1. amorphous InGaZnO4 (cooled at 3 K/ps), Ga atom (bonded to 5 O; 3.36 Å from the defect) at an O vacancy holding one H (charge +1; as H on metal; the missing O was bonded to 3 In; nearest metals In at 2.1 Å, In at 2.1 Å, In at 2.2 Å, Zn at 2.9 Å and Ga at 3.4 Å): LAK on r²SCAN geometries (remark: such values missed their lab check; a learned potential made the glass) gallium-71 quadrupolar coupling C_Q -21.4 MHz